Computed values

Task: estimate the r2SCAN with HSE06 band edges result for a N substitutional on O (NO) in orthorhombic perovskite AlScO3 (8d site (0.19, 0.56, 0.69)) (remark: further charges may be stable).
Answer: number of unpaired spins in charge state +3 0.00, number of unpaired spins in charge state +1 0.00, number of unpaired spins in charge state 0 1 and number of unpaired spins in charge state -1 0.00

Task: estimate the r2SCAN result for the (10-11) surface of trigonal GaLaTeO6 (No. 163) (terminated by a half layer of La over O).
Answer: γ_surf 1.3 J/m^2

Q: What does r2SCAN+rVV10 give for the (110) surface of orthorhombic AgSbO7Se2 (No. 63) (terminated by O over a half layer of Ag, Se and 3 O, from the bulk band edges)?
A: The electron affinity (EA) is 4.0 eV.

Q: What does r2SCAN give for the (010) surface of orthorhombic Pt2Sr2Ge (No. 43) (terminated by Sr over 2 Pt)?
A: The WF is 2.2 eV.